| Compound | Space group | Case | Method | Atomic volume [Å³/atom] |
|---|---|---|---|---|
| Ga6P5As | #156 | - | PET-MAD-S 1.6 (machine-learned potential) | 21 |
| Co12NbTi3 | #65 | at p = 2.5 GPa | GGA-PBEsol | 11 |